Simulation summary

## low-density amorphous InGaZnO4 (5.53 g/cm³), O atom (bonded to 2 In and 1 Zn; to 3 In without the defect; 1.62 Å from the defect) at an O vacancy (charge +2; the missing O was bonded to 1 In, 1 Ga and 1 Zn; nearest metals Zn at 2.4 Å, In at 2.5 Å, Ga at 2.7 Å, Zn at 3.0 Å and In at 3.2 Å)
LAK on r2SCAN geometries results
remark: such values missed their lab check; a learned potential made the glass
¹⁷O quadrupolar coupling constant C_Q: -5.15 MHz